Calculated properties

Crystal  Symmetry  System  Method  Calculated VBM–CBM gap [eV]
tetragonal gold germanide Au3Ge  I4/mcm, no. 140  pressure: 9 GPa  LDA  0.00